Computed values

Crystal & Symmetry & System & measured & Functional & Remark & Ionization energy [eV] \\
\hline
AlP & - & (110) film, approx. thickness 8 Å, Sb instead of the outermost P & - & r2SCAN+D4 & - & 4.58 \\
InGaSSe & R3m, No. 160 & sheet, N = 2 layers & - & PBE0 & doubtful & 6.10 \\
MgO & Fm-3m, No. 225 & (001) face, thickness t = 12.6 Å & MgO (Fm-3m): ionisation energy = 6.7 eV (MIES) & PBEsol & - & 5.26 \\
zinc-blende AlN & - & (110) face, thickness t = 4.6 Å & AlN (P63mc): ionisation energy = 9.5 eV (air-exposed epitaxial film, unchanged after sputter and anneal, synchrotron ARUPS) & WC & - & 5.21 \\
GeSb2SeTe3 & R3m, No. 160 & sheet, thickness 1 layer & - & r2SCAN+rVV10 & doubtful & 4.55 \\
Cd2ZnTe3 & Imm2 & (010) surface, 20.2 Å film & - & PBEsol & - & 5.15 \\
Ga2PSb & - & (11-20) film, approx. thickness: 8 Å, orientation: {110} (parent cubic basis), substitution: As for outermost Sb & - & HSE06 & - & 5.40 \\
SrSnS3 & Pnma, No. 62 & (010) face, thickness t = 3.9 Å & - & HSE06@PBE & - & 7.26 \\
GaAl2PAs2 & P3m1, No. 156 & (11-20) face, thickness t = 7.9 Å & - & HSE06@PBE & - & 5.75 \\
hawleyite (CdS) & - & (110) face, thickness t = 8.3 Å & CdS (phase not stated): ionisation energy = 6.7 eV (single crystal, (110) face, 1x1 surface) & HSE06 & - & 6.63 \\
Al2PSb & R3m, No. 160 & (11-20) face, thickness t = 10.3 Å & - & r2SCAN+D3(BJ) & - & 5.18 \\
Na3AsSe4 & P-42_1c, No. 114 & (100) face, thickness t = 11.1 Å & - & PBE & - & 5.56 \\
c-BN & - & (110) face, thickness t = 7.6 Å & - & PBEsol & - & 6.62 \\
InGa3Sb4 & R3m, No. 160 & (11-20) face, thickness t = 8.9 Å & - & PBE & - & 4.55 \\
MoO3-II & - & sheet, N = 2 layers & MoO3 (Pnma): ionisation energy = 9.5 eV & r2SCAN+rVV10 & - & 8.86 \\
Al4Te2SeS & - & sheet & - & PBEsol & - & 5.62 \\
BiSb & P2/m, No. 10 & (001) face, thickness t = 6.4 Å & - & HSE06 & doubtful: the k-points may have missed a band edge, or a crossing of bands & 3.99 \\
delafossite LaCuO2 & R-3m, No. 166 & (10-10) face, thickness t = 6.7 Å & - & PBE & - & 4.08 \\
BaScO2I & Cmcm, No. 63 & (100) face, thickness t = 9.1 Å & - & r2SCAN+D3(BJ)-ATM & - & 4.48 \\
1T-SnSSe & - & sheet, N = 2 layers & - & PBE+D3(BJ) & doubtful & 6.36 \\
SiO2 & P2_1, No. 4 & (100) face, thickness t = 4.4 Å & SiO2 (amorphous): ionisation energy = 9.4 eV & HSE06@PBE & - & 9.73 \\
tetragonal LaVO4 & I41/amd & (110) surface, 5.3 Å film & - & PBEsol & - & 7.20 \\
CaHF & F-43m & (110) surface, 11.6 Å film & - & PBE & - & 4.89 \\
Mg4SiGe & R-3m, No. 166 & (11-20) face, thickness t = 11.2 Å & - & HSE06 & - & 4.18 \\